First-principles data

Zr4SnC3 (P63/mmc) | r2SCAN | ⟨q_Bader⟩(Zr) 1.81 e | ⟨q_Bader⟩(Sn) -0.99 e | ⟨q_Bader⟩(C) -2.09 e
InCoSb (F-43m) | r2SCAN | ⟨q_Bader⟩(Co) -0.34 e | ⟨q_Bader⟩(In) 0.51 e | ⟨q_Bader⟩(Sb) -0.17 e